Computed values

crystal	system	theory	remark	nuclear quadrupole coupling constant C_Q of ⁶⁷Zn [MHz]	quadrupolar asymmetry
amorphous InGaZnO4 of low density (5.53 g/cm³)	Zn atom (neighbours O at 1.88, 1.88, 1.95 and 2.03 Å; nearest metal In at 2.96 Å; 3.88 Å from the defect) at interstitial H (charge +1; as a hydroxyl; nearest metals Zn at 2.4 Å, In at 2.6 Å, In at 2.7 Å, Ga at 2.9 Å and In at 3.4 Å)	r²SCAN	such values missed their lab check; a learned potential made the glass; includes a lasting rearrangement of the glass	24.5	0.61